| compound | symmetry | functional | shear modulus [GPa] | Young's modulus [GPa] |
|---|---|---|---|---|
| Sc2Hf2N3 | C2/m | r²SCAN+rVV10 | 134 | 327 |
| BaAu5 | P6/mmm | r²SCAN+rVV10 | 22 | 60 |